According to r²SCAN, an O atom (bonded to 2 In and 2 Ga at 1.83 to 2.26 Å) in amorphous InGaZnO4 (cooled at 270 K/ps) (defect-free, quenched sample 1) (remark: such values missed their lab check; a learned potential made the glass; the sign means little, as η is near 1) has a ¹⁷O QCC (C_Q) of 2.45 MHz and an asymmetry parameter of the nuclear quadrupole interaction of 0.97.